Calculated properties

NaAcNbN3 in C2/c / r²SCAN / hole effective mass m_h* at 10° to the [10−1] axis: 0.54 m₀ / hole effective mass m_h* at 9° to the [101] axis: 1.4 m₀ / m*_h,b: 4.7 m₀
RbPSe₃ in P3₁21, no. 152 / r2SCAN+rVV10 / hole eff. mass (ab plane): 1.3 m₀
double perovskite La₂CoPtO₆ / r2SCAN+U / hole effective mass m_h* at 15° from the (001) normal: 1.4 m₀ / m*_h,b: 3.1 m₀ / valence-band hole effective mass at an angle of 15° to a: 3.4 m₀
Na2PuBr6 in Pnnm / r2SCAN+rVV10 / m*_h,b: 1.8 m₀ / m_h* along a: 9.9 m₀ / hole effective mass along [001]: 14 m₀